First-principles data

1. PdPtSi [No. 119]: GGA-PBEsol bulk modulus B 207 GPa
2. TiPbCaSrO₆ [No. 82]: r²SCAN (remark: doubtful: it includes the strain energy of another functional's geometry) mixing enthalpy with respect to I4/m Sr₂PbTiO₆ and I4/m Ca₂PbTiO₆ 0.410 meV/atom
3. beta-TaNO [P21/c], (001) surface, 7.7 Å film: MACE-MPA-0 (machine-learned potential) surface energy σ 1.35 J m⁻²
4. Al₆InP₇ [No. 8], In_Al× (site 4 of 6), 42-atom supercell: PBEsol0 theoretical energy gap between occupied and unoccupied states 2.372 eV
5. Ir₃Ag [No. 221]: MACE-MPA-0 (machine-learned potential) formation enthalpy 0.48 eV/atom
6. Cd₃MgTe₄ [No. 160], (11-20) face, 11.5 Å thick: GGA-PBEsol CBM depth below vacuum 3.84 eV
7. lautite (CuAsS) [No. 62], (010) face, 5.6 Å thick: GGA-PBEsol CBM depth below vacuum 4.09 eV
8. CuAu, (110) thin film, ~10 Å thick: GGA-PBEsol length of lattice vector a 3.523 angstrom, length of lattice vector b 4.017 angstrom, avg. NN distance rNN 2.637 angstrom
9. 2H-VS₂ [No. 194], 2D form, thickness of 2 layers: PBE+D3(BJ) work function 5.97 eV
10. MoW₃Si₈ [No. 65], (010) face, 7.9 Å thick: r²SCAN (remark: doubtful) electronic density of states near the Fermi level (within about 0.2 eV) 0.403 states/eV per atom
11. antifluorite Na2S [Fm-3m], (110) surface, 7.0 Å film: revPBE+D3 E_vac − E_VBM 4.33 eV
12. Mo₂WTa₂ [No. 69], (010) face, 6.9 Å thick: GGA-PBEsol work function 4.84 eV
13. Ag₄SeTe [No. 7], (010) face, 4.3 Å thick: PBEsol+D3(BJ) E_vac − E_VBM 5.10 eV
14. As2Se3, neutral As-on-Se antisite (site 1 of 2) in a sheet, 30-atom cell: RPBE CBM depth below vacuum 4.40 eV
15. LaC₂, (110) thin film, ~14 Å thick, outermost La replaced by Y: r²SCAN electronic density of states near the Fermi level (within about 0.2 eV) 0.308 states/eV per atom
16. Ni2GeSi [Pmn21], (100) surface, 6.8 Å film: GGA-PBE electronic density of states near the Fermi level (within about 0.2 eV) 0.456 states/eV per atom
17. K₂ClI [No. 166], (11-20) face, 11.4 Å thick: SCAN CBM depth below vacuum 1.12 eV
18. InAlHgS₂Se₂ [No. 5]: HSE06@PBE theoretical largest spacing between adjacent energy levels near the Fermi level 2.152 eV, theoretical energy gap between occupied and unoccupied states 2.152 eV
19. Nb₅TaC₆ [No. 174], Va_Nb× (site 2 of 4), 36-atom supercell, referenced to the pure elements: r2SCAN+rVV10 (remark: doubtful: it includes the strain energy of another functional's geometry) E_form 6.61 eV
20. Cd₂PI [No. 156], (11-20) face, 4.3 Å thick: r²SCAN surface energy σ 0.22 J m⁻²
21. B1 AlN, (110) face, 21.5 Å thick: GGA-PBE CBM depth below vacuum 3.27 eV; vs measured: AlN (phase not stated): electron affinity = 1.9 eV (clean surface, approximate)
22. Al₃Ga₂P₄As [No. 8]: GGA-PBEsol (remark: doubtful) effective mass of electrons 0.33 m_e
23. Al₂BAs₃ [No. 156], (11-20) face, 3.8 Å thick: GGA-PBE avg. NN distance rNN 2.210 angstrom, vertical distance between the film's topmost and bottommost nuclei 2.666 angstrom, minimum interatomic distance 1.990 angstrom
24. CoPtO₂ delafossite, (11-20) face, 5.7 Å thick: rev-vdW-DF2 (remark: doubtful: it includes the strain energy of another functional's geometry) surface energy σ 2.00 J m⁻²